[r2SCAN meta-GGA] Ti3NbC2N2 [R3m], (11-20) surface, 6.1 Å film: density of states N(E) averaged over approximately EF ± 0.2 eV = 0.464 states/eV per atom
[HSE06 hybrid DFT] NiO2F [C2221], neutral F vacancy, 32-atom cell, from the pure elements (remark: doubtful: it includes the strain energy of another functional's geometry): formation enthalpy = -6.48 eV
[r2SCAN+SOC] orthorhombic RuIr5 [Cmmm]: density of states N(E) averaged over approximately EF ± 0.2 eV = 0.852 states/eV per atom
[DFT (PBEsol)] hexagonal Y6MnSn2(10-10) slab [P-62m], 7.0 Å slab: vacuum work function = 3.24 eV
[SG4] orthorhombic BaSrSi(100) slab [Pnma], 8.4 Å slab: conduction band minimum below the vacuum level = 1.69 eV
[WC] tetragonal Mg2YAu2 [I4/mmm]: density of states N(E) averaged over approximately EF ± 0.2 eV = 0.524 states/eV per atom
[r2SCAN meta-GGA] tetragonal V2Pt [I4/mmm]: calculated bandgap energy = 0.00 eV
[r2SCAN meta-GGA] monoclinic Sc6SnSe5 [C2/m], neutral selenium monovacancy (VSe) (site 1 of 3), 36-atom cell, μi = μi(pure element): formation enthalpy = 4.11 eV
[HSE06 hybrid DFT] cubic TiMoMn4 [F-43m], silver-for-titanium substitution (AgTi), 1 of 4 replaced: substitution energy = 1.82 eV
[BLYP] cubic Tl2ReCl6(111) slab [Fm-3m], 11.2 Å slab (remark: not the ground state): calculated bandgap energy = 0.76 eV
[r2SCAN+rVV10] cubic Laves phase ZrIr2: density of states N(E) averaged over approximately EF ± 0.4 eV = 0.922 states/eV per atom
[DFT (PBEsol)] tetragonal FeNi6Al [P4/mmm]: cell length a = 3.507 Å, c = 6.984 Å, crystallographic density Dx = 8.409 g cm⁻³, average distance from each atom to its closest neighbor = 2.458 Å, average distance between Al and its 12 nearest neighbours = 2.492 Å